Compound, Space group, Functional, Result
trigonal sodium hexafluorotitanate, "P321, no. 150", r2SCAN+rVV10, lowest Γ-point optical vibrational wavenumber 48 cm^-1; highest zone-centre phonon wavenumber with the longitudinal-optical (LO) correction 684 cm^-1
ScOBr, C2/m, r2SCAN+D4, net magnetic moment μ 0.00 μB/atom